DFT results

Formula	Symmetry	System	Method	Remark	Result
Be-Hf co-doped wurtzite AlN with 12.5% Be and 12.5% Hf on the cation sites	-	fully relaxed, one Al36Be6Hf6N48 SQS, uniform switching through the layered hexagonal (P6_3/mmc) structure	r2SCAN+rVV10	not checked against measurements	switching barrier 168.1 meV per formula unit; energy of the reversed state relative to the start, with the dopants left in place -3.3 meV per formula unit; spontaneous polarization (half the charge switched along c) 121.8 μC/cm²
β-Si3N4(0001) with 6.0 NH2 and 6.0 NH per nm²	-	intact adsorbed Mo(NtBu)2(NMe2)2, coverage 0.67 per nm²	r2SCAN on r2SCAN+rVV10 geometries	-	shift of the vacuum level by the adsorbate (relative to the adsorbate-free surface) -0.21 eV
SnSSe (S-Sn-Se from the bottom) on SnSe2 bilayer with the SnSe2 layer on AbC and the SnSSe layer on BcA sites	-	bottom-up stacking notation, uppercase anions, strained into a commensurate 1×1 cell	HSE06-D3(BJ) on r2SCAN+rVV10 geometries	not checked against measurements	electrostatic potential step (vacuum above minus below) 293.5 mV
2H-WSe2	P63/mmc	O on Se's site next to interstitial H, 2H polytype, at the measured lattice, charge 0, C3v symmetry, local vibrational mode: the 4th highest of 4, 2-fold degenerate	r²SCAN	a nearby empty level may soften the modes too much	isotope shift of the harmonic wavenumber (D in place of the defect's H) -28.8 cm-1; harmonic H/D wavenumber ratio (D in place of the defect's H) 1.088; isotope shift of the harmonic wavenumber (¹⁸O in place of ¹⁶O at the defect's O) -15.9 cm-1